We ran r2SCAN+rVV10 on a Zr atom (bonded to 3 N and 5 C, and to 2 O of the surface) of intact adsorbed ZrCp(NMe2)3 on Mo(110), with half a layer of O in threefold hollows (2×1) (coverage 0.89 per nm²) (remark: at best metastable, as a reacted form is lower) and found that its shortest Zr–N bond is 2.30 Å, its distance from Zr to its farthest bonded N neighbor is 2.40 Å, its shortest Zr–C bond is 2.60 Å, its distance from Zr to its farthest bonded C neighbor is 2.63 Å, its shortest Zr–O_surf bond distance is 2.16 Å and its longest Zr–O(surf) bond length is 2.20 Å.
We ran r2SCAN+rVV10 on a Zr atom (in C6H18N3Zr; bonded to 3 N, and to 2 O of the surface) of the adsorbed product of the step O-H* + Zr(NMe2)4 → O-Zr(NMe2)3* + HNMe2 on α-cristobalite SiO2(101) with 4.9 single silanols per nm² (coverage 0.61 per nm²) (remark: the product may have lower forms) and found that its shortest Zr–N bond is 2.04 Å, its distance from Zr to its farthest bonded N neighbor is 2.15 Å, its shortest Zr–O_surf bond distance is 2.01 Å, its longest Zr–O(surf) bond length is 2.57 Å and its perpendicular height above the outermost heavy atom of the adsorbate-free substrate is 1.4 Å.
We ran r2SCAN+rVV10 on a Zr atom (in C6H18N3Zr; bonded to 3 N, and to 3 O of the surface) of reacted Zr(NMe2)4 (split into C6H18N3Zr (on O and Zr) and C2H6N (on Zr)) on bare monoclinic-phase ZrO2 (-111) substrate (coverage 0.75 per nm²) (remark: other products may be lower) and found that its shortest Zr–N bond is 2.06 Å, its distance from Zr to its farthest bonded N neighbor is 2.24 Å, its shortest Zr–O_surf bond distance is 2.01 Å, its longest Zr–O(surf) bond length is 2.38 Å and its perpendicular height above the outermost heavy atom of the adsorbate-free substrate is 1.1 Å.
We ran r2SCAN+rVV10 on a surface Zr atom (bonded to 6 N; 2.3 Å below the surface's top heavy atom; one of 13 alike) of bare ZrN(100) and found that its shortest Zr–N bond is 2.29 Å and its distance from Zr to its farthest bonded N neighbor is 2.34 Å.